When a pair made of Li incorporated on the Zn sublattice and a H interstitial defect in InGaZnO4 [P2/m, no. 10] (an ordered alloy) is calculated with PBE0, the transition level above valence band (+1/0) is 0.52 eV.

We ran r²SCAN+rVV10 on the (11-3) surface of MgCdTe2 [Cm] (ending in MgCdTe2 over MgCdTe2, from the bulk band edges) and found that its electron affinity is 3.8 eV.

We ran r2SCAN on the Nb5Ge (1 1 0) surface [Cmmm, no. 65] (outermost layer half a plane of Ge, subsurface Nb) and found that its outer atoms move out from slab middle (Ge) is -0.29 Å.

When Ca3ZnO4 [P4/mmm, no. 123] is calculated with r2SCAN, the calculated band gap is 3.0 eV.

When the Hf2NiP (1 0 -1) surface [P2_1/m, no. 11] (outermost layer NiP, subsurface 2 Hf) is calculated with r2SCAN, the outer atoms move out from slab middle (Ni) is -0.15 Å and the outer atoms move out from slab middle (P) is -0.12 Å.

We ran r²SCAN with HSE06 band edges on Sb on O's site in Sr3SbBO3 [P63/mmc] and found that its transition level above valence band (0/-1) is 1.92 eV and its transition level below conduction band (0/-1) is 1.01 eV.

When the Ba2TaO3N (1 0 0) surface [Cmcm, no. 63] (outermost layer BaO, subsurface TaON, from the bulk band edges) is calculated with HSE06, the electron affinity is 0.7 eV.

When a vacancy on the H sublattice in C20H14N2O8 [P-1, no. 2] (site 2i at 0.38 0.3 0.01) is calculated with r²SCAN+rVV10 with HSE06 band edges (remark: further charges may be stable), the unpaired electrons (charge 0) is 1 and the unpaired electrons (charge -1) is 0.00.

When the SrPdPt (1 0 1) surface [Imma, no. 74] (outermost layer half a plane of Pt, subsurface Sr) is calculated with r2SCAN, the tensile surface stress averaged over directions is 2.3 N/m.

We ran r2SCAN on a pair made of Sr incorporated on the Hf sublattice and a H interstitial defect in ferroelectric orthorhombic HfO2 (remark: the host may rearrange around Sr_Hf–H_i(+1)) and found that its binding energy (positive if they attract) (Sr_Hf(0) + H_i(+1) → Sr_Hf–H_i(+1)) is 0.24 eV.

We ran HSE06 on the Sr2PtIrO6 (1 0 0) surface [C2/m, no. 12] (outermost layer Sr, subsurface O, from the bulk band edges) (remark: The ionisation energy lies outside the usual range, so it may be wrong) and found that its electron affinity is 0.5 eV.

We ran r2SCAN on a pair made of O incorporated on the C sublattice and a H interstitial defect in 4H-SiC and found that its transition level above valence band (+3/+1) is -0.04 eV and its transition level above valence band (+1/-1) is 2.52 eV.

We ran r2SCAN on the ScAl3 (10-11) surface [R-3m, no. 166] (outermost layer half a plane of ScAl, subsurface Sc) and found that its outer atoms move out from slab middle (Al) is -0.15 Å and its outer atoms move out from slab middle (Sc) is -0.07 Å.

We ran r2SCAN on the ThCr2Si2-type LaPd2As2 (1 0 1) surface (outermost layer As, subsurface Pd) and found that its surface energy is 1.0 J/m2.

When ZrSnTe4 [Cmc2_1, no. 36] is calculated with HSE06, the calculated layer band gap is 1.21 eV.

When the (100) surface of ScCo2 [Fd-3m] (ending in half a plane of Co over Sc) is calculated with r2SCAN, the work function is 3.7 eV.